First-principles data

Compound; Symmetry; lab value; Functional; Result
Si2ON2; Cmc21; density 2.84 g/cm³ (sinoite); DFT-r2SCAN; "calculated density 2.80 g/cc; energy of cohesion 6.18 eV/atom"
MgPdAs; F-43m; -; DFT-PBEsol; "calculated density 6.26 g/cc; Fermi-level density of states 0.44 per eV per atom"